DFT results

Crystal	Symmetry	System	Method	Remark	Result
cubic CdAu2Y	Fm-3m	-	DFT (PBEsol)	-	volume 20.1 Å³/atom
orthorhombic CoCu2Ru2	Immm	-	HSE06 hybrid DFT	doubtful: it relaxed to a cell whose proportions differ from the given one's by over 8%	density of states within about 0.2 eV of the Fermi level 0.320 states/eV per atom; spin polarisation near the Fermi level -25.58 %; largest spin moment on one atom 2.291 μB
orthorhombic PSF3	Pmn21	under 0.5 GPa pressure	DFT-LDA	-	calculated band gap 4.14 eV
monoclinic PbTlFCl2	P21/m	-	r²SCAN+rVV10	-	mean distance from the Pb site to its first shell of neighbours 2.181 Å
tetragonal SnZrO4	I-4m2	(001) biaxial strain, ε∥ = +2.4%, ε⊥ = 0	PET-OMat-S (machine-learned potential)	-	energy relative to the unstrained cell 17.80 meV/atom; mean in-plane stress, positive in tension 7.667 GPa
monoclinic In3ZnSr2	Cm	at the lattice parameters of Sr2MgIn3	DFT (PBEsol)	-	electron-phonon coupling constant λ 0.384; electrons' mean free path at 300 K 6.514 nm
NaICl6	R-3	-	vdW-DF-C09	doubtful	electron effective mass 2.63 m_e
hexagonal AlZn3Sr2	P-6m2	-	DFT (PBEsol)	-	bulk modulus 41 GPa
trigonal Ga2In2STe3	P3m1	-	TASK	-	hole mass (harmonic mean over directions) 0.345 m_e
Lu2Sc4TaO12	P1	-	r2SCAN meta-GGA	-	mean distance from Lu to its 6 nearest neighbours 2.213 Å
cubic ScMg4Sr	F-43m	+1.6% strain applied along the [110] axis	r2SCAN meta-GGA	-	lowest optical phonon at the zone centre (negative if imaginary) 113.6 cm⁻¹
orthorhombic Pd2Rb3KH4	Amm2	-	r2SCAN meta-GGA	-	mean distance from K to its 5 nearest neighbours 2.998 Å